First-principles data

RPBE on r2SCAN geometries predicts that substitutional Ca solute on the Ru site at the (0001) deformation fault (I2) in hexagonal ruthenium metal (P6₃/mmc, no. 194) (remark: not checked against measurements; the reference site may not be converged) has a segregation energy at the site closest to the fault plane (negative = bound) of -0.945 eV.
r2SCAN (VASP) predicts that silicon replacing carbon at the intrinsic stacking fault on the (111) plane in cubic carborundum (F-43m, no. 216) (charge state 0) (remark: not checked against measurements) has a segregation energy at the site closest to the fault plane (negative = bound) of -0.014 eV, a segregation energy at the lowest-energy site near the fault (negative = bound) of -0.023 eV and a change in the fault energy per 1% of sites (of the C sites, estimated for a dilute random solution) of 2.3 mJ/m².
PBEsol on rescaled r2SCAN geometries (VASP) gives Sn on Ga's site at the extrinsic stacking fault on (111) in GaAs (F-43m) (charge +1) (remark: not checked against measurements; uncertain by about 0.005 eV from the potential step across the fault) a dopant segregation energy at the site closest to the fault plane, taken from the side of the polar fault with the lower dopant energy, negative values meaning segregation is favored of -0.011 eV and a dopant segregation energy at the most favorable site near the fault, taken from the side of the polar fault with the lower dopant energy, negative values meaning segregation is favored of -0.029 eV.
RPBE on r2SCAN geometries gives titanium replacing rhodium at the intrinsic stacking fault on the (111) plane in cubic metallic rhodium (Fm-3m, no. 225) (remark: not checked against measurements) a segregation energy at the site closest to the fault plane (negative = bound) of -0.162 eV.
r2SCAN predicts that Mg on Ni's site at the antiphase boundary on (110) in NiAl (Pm-3m) (with a shift of 1/2[1-11], after sliding sideways from the ideal structure) (remark: not checked against measurements) has a segregation energy at the site closest to the fault plane (negative = bound) of -0.427 eV.
HSE06 on r2SCAN geometries (VASP) gives Cd on In's site at the intrinsic stacking fault on (111) in InP (F-43m) (charge -1) (remark: not checked against measurements; uncertain by about 0.005 eV from the potential step across the fault) a dopant segregation energy at the site closest to the fault plane, taken from the side of the polar fault with the lower dopant energy, negative values meaning segregation is favored of 0.020 eV and a dopant segregation energy at the most favorable site near the fault, taken from the side of the polar fault with the lower dopant energy, negative values meaning segregation is favored of -0.001 eV.
r2SCAN predicts that iron replacing silver at the intrinsic stacking fault on the (111) plane in cubic elemental silver (Fm-3m, no. 225) (remark: not checked against measurements; an electronic state is unsure) has a segregation energy at the site closest to the fault plane (negative = bound) of 0.020 eV and a segregation energy at the lowest-energy site near the fault (negative = bound) of -0.002 eV.
PBEsol on r2SCAN geometries gives S_N at the (0001) extrinsic stacking fault in hexagonal gallium(III) nitride (P6₃mc, no. 186) (charge state +1) (remark: not checked against measurements) a dopant segregation energy at the site closest to the fault plane, taken from the side of the polar fault with the lower dopant energy, negative values meaning segregation is favored of 0.146 eV and a dopant segregation energy at the most favorable site near the fault, taken from the side of the polar fault with the lower dopant energy, negative values meaning segregation is favored of -0.002 eV.